When the reaction RhH(PF3)4(g) + Al(CH3)3(g) → RhAl(s) + 4 PF3(g) + C2H6(g) + CH4(g) is calculated with CCSD(T) with measured sublimation enthalpies and rev-vdW-DF2's formation energy of the solid, the Δ_rH(298 K) is -1.32 eV.